Simulation summary

| crystal | space group | functional | result | experiment |
|---|---|---|---|---|
| Cu₂Ta₄O₁₁ | P1 | r2SCAN+U | calculated density 8.17 g/cm^3 | - |
| ZrTiRu₂Te₂ | P4̄m2 | r2SCAN | calculated density 8.31 g/cm^3; energy above the convex hull of competing phases 68 meV per atom; cohesive energy of the solid 5.33 eV/atom | - |
| OsGeSi | Cmce | r2SCAN | calculated density 10.75 g/cm^3; energy above the convex hull of competing phases 72 meV per atom; cohesive energy of the solid 5.72 eV/atom | - |
| PdBr2 | Pnma | r2SCAN | calculated density 5.03 g/cm^3; energy above the convex hull of competing phases 15 meV per atom; cohesive energy of the solid 2.67 eV/atom | PdBr2 (P21/c): cohesive energy = 2.47 eV per atom (heats of formation); PdBr2 (monoclinic, P21/c): density = 5.173 g/cm³ (289 K) |
| TiTaC₂ | I4₁/amd | r2SCAN | calculated density 9.86 g/cm^3; energy above the convex hull of competing phases -3 meV per atom; cohesive energy of the solid 7.87 eV/atom; DOS at the Fermi level 0.27 per eV per atom | - |
| NaMoOBr₂F₃ | C2/m | rev-vdW-DF2 | calculated density 3.70 g/cm^3 | - |
| In₃AlGeSiAs₄ | Pmn2₁ | r2SCAN+rVV10 | calculated density 5.04 g/cm^3; energy above the convex hull of competing phases 30 meV per atom; cohesive energy of the solid 3.59 eV/atom | - |
| Rb₄Au₃Br | P4/mmm | r2SCAN | calculated density 6.01 g/cm^3; energy above the convex hull of competing phases 26 meV per atom | - |
| RbNbS₂ | P6̄m2 | r2SCAN+rVV10 | calculated density 4.83 g/cm^3; energy above the convex hull of competing phases 25 meV per atom; cohesive energy of the solid 4.82 eV/atom | - |
| gamma-lithium metaaluminate | - | r2SCAN | calculated density 2.63 g/cm^3; energy above the convex hull of competing phases 11 meV per atom; cohesive energy of the solid 5.67 eV/atom | density = 2.55 g/cm³ (γ) |
| cristobalite-type phosphoryl nitride | I2₁2₁2₁ | r2SCAN | calculated density 2.71 g/cm^3; energy above the convex hull of competing phases -56 meV per atom; cohesive energy of the solid 4.96 eV/atom | - |
| Ti₂GaB | P6₃/mmc | PBEsol | calculated density 5.09 g/cm^3; energy above the convex hull of competing phases 283 meV per atom; DOS at the Fermi level 0.65 per eV per atom | - |
| CuTe₅ | Cmcm | rev-vdW-DF2 | calculated density 6.68 g/cm^3; energy above the convex hull of competing phases 52 meV per atom; DOS at the Fermi level 0.48 per eV per atom | - |
| monazite-type anhydrous calcium sulfate | - | r2SCAN+rVV10 | calculated density 2.99 g/cm^3; cohesive energy of the solid 5.20 eV/atom | CaSO4 (Cmcm): density = 2.97 g/cm³ (298 K), cohesive energy = 2887.8 kJ/mol (298.15 K, enthalpy of atomisation at 298 K) |
| Ag₃Zn₂In | P3̄m1 | r2SCAN | calculated density 9.28 g/cm^3; energy above the convex hull of competing phases 58 meV per atom; cohesive energy of the solid 2.32 eV/atom; DOS at the Fermi level 0.21 per eV per atom | - |
| Cr₃VO₆ | R3 | r2SCAN+U+rVV10 | calculated density 5.16 g/cm^3; energy above the convex hull of competing phases 7 meV per atom | - |
| ZnAl | P63/mmc | r2SCAN | calculated density 5.06 g/cm^3; energy above the convex hull of competing phases 23 meV per atom; cohesive energy of the solid 2.51 eV/atom; DOS at the Fermi level 0.30 per eV per atom | - |
| Mg₂In | P6̄2m | r2SCAN | calculated density 4.00 g/cm^3; energy above the convex hull of competing phases -7 meV per atom; cohesive energy of the solid 2.07 eV/atom; DOS at the Fermi level 0.32 per eV per atom | - |
| Na₃Li₂Cu₃Ti₄O₁₂ | C2/m | r2SCAN+U | calculated density 4.21 g/cm^3; energy above the convex hull of competing phases 2 meV per atom | - |
| ordered CdTe₀.₂₅Se₀.₇₅ | Pmm2 | r2SCAN+rVV10 | calculated density 5.66 g/cm^3; energy above the convex hull of competing phases 8 meV per atom; cohesive energy of the solid 2.66 eV/atom | - |
| Li₂TiS₃ | C2/m | r2SCAN | calculated density 2.66 g/cm^3; energy above the convex hull of competing phases -40 meV per atom; cohesive energy of the solid 4.34 eV/atom | - |
| SrZn₂N₂ | P3̄m1 | r2SCAN | calculated density 6.10 g/cm^3; energy above the convex hull of competing phases -5 meV per atom; cohesive energy of the solid 3.29 eV/atom | - |
| LiPaO₃ | R3c | r2SCAN | calculated density 7.20 g/cm^3; energy above the convex hull of competing phases 46 meV per atom; cohesive energy of the solid 6.63 eV/atom | - |
| gallium(I) fluoride (GaF) | P4/nmm | r2SCAN+rVV10 | calculated density 4.86 g/cm^3; cohesive energy of the solid 3.61 eV/atom; DOS at the Fermi level 0.051 per eV per atom | - |